formula, space group, functional, remark, electron effective mass m* [mₑ]
Pd3PtAg2S6, P-3m1, r2SCAN, doubtful, 0.27
GaTaO4, F-43m, r2SCAN, -, 0.74